DFT results

Compound & Symmetry & System & Functional & Remark & Length of the most stretched Al–O bond at 15% tensile strain [Å] & Length of the most stretched Al–O bond at 16.5% tensile strain [Å] & Length of the most stretched Al–O bond at 18% tensile strain [Å] \\
\hline
alumina & R3̄c & corundum-type structure, in uniaxial strain normal to (11-20), lateral lattice held & r2SCAN & past the first instability in r2SCAN & 2.161 & 2.196 & 2.372 \\